Simulation summary

r2SCAN predicts that BaPd2SnSb [P4/nmm] has a density of 8.05 g/cm3. r2SCAN+rVV10 gives K3Sc3US8 [R-3m] a ΔE_f of -1.99 eV per atom. r2SCAN gives La3Y2 [R-3m] a hyperbolic bandwidth of 0.00 eV and an avg. Im ε_inter for λ from 800 to 2500 nm of 38. r2SCAN+rVV10 gives BaPt(CN)4·4H2O [C2/c] a first-order pressure coefficient of the electronic gap of -256 meV/GPa, a computed volumetric deformation potential of the energy gap of 7.27 eV, a computed dE_g^dir/d ln V of 7.27 eV and a bulk modulus B of 28.4 GPa. r2SCAN predicts that Sc3Pd4Zn2 [C2/m] has a 44 component of the elastic stiffness tensor in Voigt notation of 17.5 GPa, a 55 component of the elastic stiffness tensor in Voigt notation of 42.1 GPa, a 66 component of the elastic stiffness tensor in Voigt notation of 34.7 GPa, a 15 component of the elastic stiffness tensor in Voigt notation of 5.8 GPa, a 25 component of the elastic stiffness tensor in Voigt notation of 10.5 GPa and a 35 component of the elastic stiffness tensor in Voigt notation of 6.1 GPa. r2SCAN gives BaPtCuGa5 [Imm2] a 11 component of the elastic stiffness tensor in Voigt notation of 109 GPa, a 12 component of the elastic stiffness tensor in Voigt notation of 63.1 GPa, a 13 component of the elastic stiffness tensor in Voigt notation of 38.8 GPa, a 22 component of the elastic stiffness tensor in Voigt notation of 143 GPa, a 23 component of the elastic stiffness tensor in Voigt notation of 36.9 GPa and a 33 component of the elastic stiffness tensor in Voigt notation of 110 GPa. r2SCAN gives Ti2Pt4Zn3 [C2/m] a ⟨V_Bader⟩(Ti) of 9.3 Å3, a ⟨V_Bader⟩(Pt) of 19.7 Å3 and a ⟨V_Bader⟩(Zn) of 11.6 Å3. r2SCAN shifted to the HSE06 gap gives Y3Mg2Sb3O14 [R-3m] a direct optical absorption onset E_onset at 1 μm⁻¹ of 5.11 eV, a computed absorption onset energy minus bandgap of 0.23 eV, a direct optical absorption onset E_onset at 10 μm⁻¹ of 5.86 eV, a linear absorption coefficient (direct transitions, 589 nm) of 0.00 per μm and an ideal solar cell efficiency for a 0.5 μm thick absorber with direct absorption only of 0.0 %. r2SCAN shifted to the HSE06 gap predicts that Ba2HfP2N6 [R-3m] has a RI (long-wavelength limit) of 2.29, a high-frequency dielectric constant ε_∞ of 5.25, a refractive index at 589 nm of 2.38, a static electronic birefringence of 0.275, a refractive-index anisotropy at 589 nm of 0.320 and a direct optical absorption onset E_onset at 1 μm⁻¹ of 3.87 eV. r2SCAN predicts that Li4PbCu3F12 [Im-3] has a Cu–F nearest-neighbor distance of 1.90 Å, a Li–F nearest-neighbor distance of 2.00 Å and a Pb–F nearest-neighbor distance of 2.67 Å. HSE06 predicts that C35H38O5 [P1] has a computed E_g of 5.01 eV. r2SCAN+U gives BaLaMn2O5 [P4/mmm] a dip position in the reflection spectrum of 740 nm and a minimum reflectance of the dip of 6 %.